First-principles data

[PBEsol+DMFT at 600 K with a fixed double counting, paramagnetic] spinel MnCr2S4 (Fd-3m): DMFT-calculated electronic gap of the paramagnet = 1.1 eV, largest instantaneous local magnetic moment along one axis from DMFT = 4.49 μB, long-time local moment from DMFT = 4.43 μB
[PBEsol+DMFT at 600 K, paramagnetic] Ba2 Mn1 O4 (No. 62), double counting: following, bands: pbesol, kelvin: 600: DMFT-calculated electronic gap of the paramagnet = 0.6 eV, largest screened local moment along one axis from paramagnetic DMFT = 2.83 μB, largest instantaneous local magnetic moment along one axis from DMFT = 3.05 μB